* splitting of chemisorbed CH2 into adsorbed CH and a hydrogen adatom on Al-terminated Ni2Al3(10-11): harmonic transition-state theory on RPBE//rev-vdW-DF2 log10(k_1/s⁻¹), forward step, T = 200 °C -0.3, log10(k_1/s⁻¹), forward step, T = 300 °C 2.1, log10(k_1/s⁻¹), forward step, T = 400 °C 3.7, log10 of the reverse rate constant in s⁻¹ at 300 °C, per site at unit coverages -2.7
* the reaction NiCp(NO)* → Ni(cyclo[CCHCHCHCH])(NO)* + H* on Al/Ni-terminated NiAl(110) precovered with 22.4 Ni per nm², 0.94 nm² cell: harmonic transition-state theory on optB88-vdW//rev-vdW-DF2 (remark: the same calculation in rev-vdW-DF2 missed its lab check on clean surfaces' barriers; the surface itself rearranges; the layer rearranges into a higher form than its reference, and a lower one may exist; an adsorbed state may be short-lived; may be too fast, as any rise to the separated fragments isn't counted) log10(k_1/s⁻¹), forward step, T = 200 °C 4.7, log10(k_1/s⁻¹), forward step, T = 300 °C 6.2, log10(k_1/s⁻¹), forward step, T = 400 °C 7.2
* the reaction Ni(tmeda)* → Ni(CH3N(CH3)CH2CHN(CH3)CH3)* + H* on Ni/Si-terminated NiSi(010) (axes b < a < c), tmeda: tetramethylethylenediamine: harmonic transition-state theory on r²SCAN+rVV10//rev-vdW-DF2 (remark: the same calculation in rev-vdW-DF2 missed its lab check on barriers; the barrier may be too low, as DFT didn't follow the whole path; the barrier may be far too high, as the path may not begin at the reactant's lowest pose) log10(k_1/s⁻¹), forward step, T = 200 °C 1.5, log10(k_1/s⁻¹), forward step, T = 300 °C 4.0, log10(k_1/s⁻¹), forward step, T = 400 °C 5.7, log10 of the reverse rate constant in s⁻¹ at 300 °C, per site at unit coverages -2.5
* Zr(C2H5)F3* → Zr(C2H4)F3* + H* on D0₂₃-ZrAl3(110), Al-terminated: harmonic transition-state theory on RPBE//rev-vdW-DF2 (remark: the barrier may be too low, as DFT didn't follow the whole path) log10(k_1/s⁻¹), forward step, T = 200 °C 9.1, log10(k_1/s⁻¹), forward step, T = 300 °C 9.7, log10(k_1/s⁻¹), forward step, T = 400 °C 10.2, log10 of the reverse rate constant in s⁻¹ at 300 °C, per site at unit coverages 10.3
* reaction Ir(EtCp)(cod)* + O* → Ir(cyclo[CCH2CH2CHCHCH2CH2CH])(EtCp)* + OH* on Ir(211) precovered with 7.7 O per nm², 1.82 nm² cell, cod: 1,5-cyclooctadiene: harmonic transition-state theory on r²SCAN+rVV10//rev-vdW-DF2 (remark: the same calculation in rev-vdW-DF2 missed its lab check on clean surfaces' barriers; may be too fast, as any rise to the separated fragments isn't counted) log10 of the forward rate constant in s⁻¹ at 200 °C, per site at unit coverages -1.1, log10 of the forward rate constant in s⁻¹ at 300 °C, per site at unit coverages 1.4, log10 of the forward rate constant in s⁻¹ at 400 °C, per site at unit coverages 3.2
* *Al(CH3)ClF → *Al(CH3)Cl + *F on the Al/Ru-terminated RuAl(110) facet: harmonic transition-state theory on optB88-vdW//rev-vdW-DF2 (remark: the same calculation in rev-vdW-DF2 missed its lab check on barriers; no saddle was found on the path) log10(k_1/s⁻¹), forward step, T = 200 °C 7.3, log10(k_1/s⁻¹), forward step, T = 300 °C 8.5, log10(k_1/s⁻¹), forward step, T = 400 °C 9.4, log10 γ at 300 °C, γ = reaction probability per gas-surface collision 0.0
* the reaction SiH3N(CH3)2* → SiH2N(CH3)2* + H* on Ni-terminated δ-Ni2Si(100) (axes b < a < c) precovered with 5.7 Cl per nm², 1.05 nm² cell: harmonic transition-state theory on optB88-vdW//rev-vdW-DF2 (remark: the same calculation in rev-vdW-DF2 missed its lab check on clean surfaces' barriers; the layer rearranges into a higher form than its reference, and a lower one may exist; it may split as it lands; may be too fast, as any rise to the separated fragments isn't counted) log10(k_1/s⁻¹), forward step, T = 200 °C 12.6, log10(k_1/s⁻¹), forward step, T = 300 °C 12.6, log10(k_1/s⁻¹), forward step, T = 400 °C 12.6
* *CoH(PF3)3 → *Co(PF3)3 + *H on the Co/Si-terminated CoSi2(110) facet: harmonic transition-state theory on RPBE//rev-vdW-DF2 log10(k_1/s⁻¹), forward step, T = 200 °C 10.9, log10(k_1/s⁻¹), forward step, T = 300 °C 11.4, log10(k_1/s⁻¹), forward step, T = 400 °C 11.8, log10 of the reverse rate constant in s⁻¹ at 300 °C, per site at unit coverages 8.8
* H2* + I* → HI* + H* on the mixed silicon–titanium-terminated (0001) surface of Ti5Si3: harmonic transition-state theory on RPBE//rev-vdW-DF2 (remark: the program warned about an electronic state; the barrier may be too low, as DFT didn't follow the whole path) log10 of the forward rate constant in s⁻¹ at 200 °C, per site at unit coverages -15.1, log10 of the forward rate constant in s⁻¹ at 300 °C, per site at unit coverages -10.4, log10 of the forward rate constant in s⁻¹ at 400 °C, per site at unit coverages -7.1, log10 of the reverse rate constant in s⁻¹ at 300 °C, per site at unit coverages -0.6
* reaction AlH* → Al* + H* on Al/Cu-terminated η2-CuAl(001) (axes b < c < a): harmonic transition-state theory on RPBE//rev-vdW-DF2 log10(k_1/s⁻¹), forward step, T = 200 °C 6.3, log10(k_1/s⁻¹), forward step, T = 300 °C 7.5, log10(k_1/s⁻¹), forward step, T = 400 °C 8.3, log10 of the reverse rate constant in s⁻¹ at 300 °C, per site at unit coverages 8.6
* the reaction SiH3CH3* → CH3* + SiH3* on Si-terminated Mo3Si(110) precovered with 3.0 CO per nm², 1.35 nm² cell: harmonic transition-state theory on optB88-vdW//rev-vdW-DF2 (remark: the same calculation in rev-vdW-DF2 missed its lab check on clean surfaces' barriers) log10(k_1/s⁻¹), forward step, T = 200 °C 2.7, log10(k_1/s⁻¹), forward step, T = 300 °C 4.4, log10(k_1/s⁻¹), forward step, T = 400 °C 5.6, log10 of the reverse rate constant in s⁻¹ at 300 °C, per site at unit coverages 5.2, base-10 logarithm of the reaction probability per incident gas molecule at 300 °C, if not blocked by the layer -1.6
* the reaction SiHCl3* → SiHCl2* + Cl* on Si-terminated IrSi(011) (axes b < a < c) precovered with 7.6 Si per nm², 1.57 nm² cell: harmonic transition-state theory on rev-vdW-DF2 (remark: this method missed its lab check on clean surfaces' barriers; the saddle is mainly another motion than the bond's breaking) log10(k_1/s⁻¹), forward step, T = 200 °C 8.3, log10(k_1/s⁻¹), forward step, T = 300 °C 8.9, log10(k_1/s⁻¹), forward step, T = 400 °C 9.4, log10 γ at 300 °C, γ = reaction probability per gas-surface collision -3.3
* SiH2I2* → SiH2I* + I* on Co/Si-terminated CoSi(100) with 0.6 iPr-dad per nm², 1.56 nm² cell, iPr-dad: 1,4-diisopropyl-1,4-diazabutadiene: harmonic transition-state theory on optB88-vdW//rev-vdW-DF2 (remark: the same calculation in rev-vdW-DF2 missed its lab check on clean surfaces' barriers; an adsorbed state may be short-lived; it may split as it lands) log10(k_1/s⁻¹), forward step, T = 200 °C 11.5, log10(k_1/s⁻¹), forward step, T = 300 °C 11.7, log10(k_1/s⁻¹), forward step, T = 400 °C 11.9
* reaction Pt(CH3)3(Cp)* → Pt(CH2)(CH3)2(Cp)* + H* on Si-terminated PtSi(011) (axes b < a < c) precovered with 5.7 I per nm², supercell area of 1.58 nm²: harmonic transition-state theory on r²SCAN+rVV10//rev-vdW-DF2 (remark: the same calculation in rev-vdW-DF2 missed its lab check on clean surfaces' barriers; the surface itself rearranges; may be too fast, as any rise to the separated fragments isn't counted) log10(k_1/s⁻¹), forward step, T = 200 °C -13.8, log10(k_1/s⁻¹), forward step, T = 300 °C -9.4, log10(k_1/s⁻¹), forward step, T = 400 °C -6.3
* Zn(C2H5)2Cl* fragmentation step giving Zn(C2H5)Cl* + C2H5* on an W(110) slab: harmonic transition-state theory on optB88-vdW//rev-vdW-DF2 (remark: the same calculation in rev-vdW-DF2 missed its lab check on barriers; a bond is so stretched that an adsorbate may be little more than its pieces; the path may not begin at the reactant's pose; a reactant or product has no intact minimum; further bonds break past the saddle) log10(k_1/s⁻¹), forward step, T = 200 °C 12.0, log10(k_1/s⁻¹), forward step, T = 300 °C 12.0, log10(k_1/s⁻¹), forward step, T = 400 °C 12.0
* CH3NH2* fragmentation step giving CH3* + NH2* on an Pt(111) slab: harmonic transition-state theory on r²SCAN+rVV10//rev-vdW-DF2 (remark: the same calculation in rev-vdW-DF2 missed its lab check on barriers) log10(k_1/s⁻¹), forward step, T = 200 °C -10.3, log10(k_1/s⁻¹), forward step, T = 300 °C -6.3, log10(k_1/s⁻¹), forward step, T = 400 °C -3.4, log10 of the reverse rate constant in s⁻¹ at 300 °C, per site at unit coverages -4.8, log10 γ at 300 °C, γ = reaction probability per gas-surface collision -9.4
* the reaction Ru(acac)3* → Ru(acac)2* + acac* on Ru(0001) precovered with 15.7 Zn per nm², 1.59 nm² cell, acac: acetylacetonate: harmonic transition-state theory on r²SCAN+rVV10//rev-vdW-DF2 (remark: the same calculation in rev-vdW-DF2 missed its lab check on clean surfaces' barriers; DFT didn't follow the whole path; may be too fast, as any rise to the separated fragments isn't counted) log10(k_1/s⁻¹), forward step, T = 200 °C 7.1, log10(k_1/s⁻¹), forward step, T = 300 °C 7.9, log10(k_1/s⁻¹), forward step, T = 400 °C 8.4, log10 γ at 300 °C, γ = reaction probability per gas-surface collision -5.6
* reaction MoO2(acac)2* + O* → MoO2(CH3C(O)CHC(CH2)O)(acac)* + OH* on Mo(111), acac: acetylacetonate: harmonic transition-state theory on RPBE//rev-vdW-DF2 log10 of the forward rate constant in s⁻¹ at 200 °C, per site at unit coverages 5.6, log10 of the forward rate constant in s⁻¹ at 300 °C, per site at unit coverages 6.9, log10 of the forward rate constant in s⁻¹ at 400 °C, per site at unit coverages 7.8, log10 of the reverse rate constant in s⁻¹ at 300 °C, per site at unit coverages 6.2
* dissociation of adsorbed Rh(cyclo[C(CH2)CHCHCHCH]) into Rh* and cyclo[C(CH2)CHCHCHCH]* on Rh(111): harmonic transition-state theory on RPBE//rev-vdW-DF2 (remark: an adsorbate's ring lies on the surface, and has nearly left its metal; the saddle has no imaginary mode on a rigid slab) log10(k_1/s⁻¹), forward step, T = 200 °C 8.0, log10(k_1/s⁻¹), forward step, T = 300 °C 8.9, log10(k_1/s⁻¹), forward step, T = 400 °C 9.5
* Al(CH3)3* → Al(CH3)2* + CH3* on Al-terminated Al3Ti(110) with 3.6 N(CH3)2 nm⁻² preadsorbed, supercell area of 1.4 nm²: harmonic transition-state theory on r²SCAN+rVV10//rev-vdW-DF2 (remark: the same calculation in rev-vdW-DF2 missed its lab check on clean surfaces' barriers; an adsorbed state may be short-lived; it may split as it lands; the layer rearranges into a higher form than its reference, and a lower one may exist; the barrier may be far too high, as the top wasn't joined to the reactant; no saddle, as the path falls straight to the products; further bonds break past the saddle) log10(k_1/s⁻¹), forward step, T = 200 °C -0.1, log10(k_1/s⁻¹), forward step, T = 300 °C 1.7, log10(k_1/s⁻¹), forward step, T = 400 °C 2.9
* dissociation of adsorbed Si3H8 into adsorbed SiH3SiHSiH3 and H on the I-covered, Si-terminated NbSi2(10-12) surface (5.2 I nm⁻²), supercell area of 1.53 nm²: harmonic transition-state theory on optB88-vdW//rev-vdW-DF2 (remark: the same calculation in rev-vdW-DF2 missed its lab check on clean surfaces' barriers; an adsorbed state may be short-lived; the layer rearranges into a higher form than its reference, and a lower one may exist) log10(k_1/s⁻¹), forward step, T = 200 °C 6.3, log10(k_1/s⁻¹), forward step, T = 300 °C 7.1, log10(k_1/s⁻¹), forward step, T = 400 °C 7.7
* decomposition of adsorbed Mo(cyclo[CCHCHCHCHCH]) to an adsorbed molybdenum atom and adsorbed cyclo[CCHCHCHCHCH] on the silicon-terminated (110) surface of Mo5Si3: harmonic transition-state theory on optB88-vdW//rev-vdW-DF2 (remark: the same calculation in rev-vdW-DF2 missed its lab check on barriers; DFT didn't follow the whole path; the saddle is mainly another motion than the bond's breaking) log10(k_1/s⁻¹), forward step, T = 200 °C -8.3, log10(k_1/s⁻¹), forward step, T = 300 °C -4.4, log10(k_1/s⁻¹), forward step, T = 400 °C -1.7, log10 of the reverse rate constant in s⁻¹ at 300 °C, per site at unit coverages 5.5
* the reaction MoI4* → MoI3* + I* on Si-terminated tetragonal MoSi2(112) precovered with 19.4 Mo per nm², 1.24 nm² cell: harmonic transition-state theory on rev-vdW-DF2 (remark: this method missed its lab check on clean surfaces' barriers; the surface itself rearranges; the layer rearranges into a lower form than its reference; an adsorbed state may be short-lived; it may split as it lands; the barrier may be too high, as the path starts above the reactants' lowest state; only an estimate, as no saddle converged; may be too fast, as any rise to the separated fragments isn't counted; further bonds break past the saddle) log10(k_1/s⁻¹), forward step, T = 200 °C 7.7, log10(k_1/s⁻¹), forward step, T = 300 °C 8.6, log10(k_1/s⁻¹), forward step, T = 400 °C 9.2
* Rh(CH2CHCH2)(CO)* → Rh(CO)* + CH2CHCH2* on the (110) face of RhAl, Al/Rh-terminated, with 4.9 AlCl nm⁻² preadsorbed, supercell area of 1.01 nm²: harmonic transition-state theory on RPBE//rev-vdW-DF2 (remark: an adsorbed state may be short-lived) log10(k_1/s⁻¹), forward step, T = 200 °C 9.2, log10(k_1/s⁻¹), forward step, T = 300 °C 9.9, log10(k_1/s⁻¹), forward step, T = 400 °C 10.4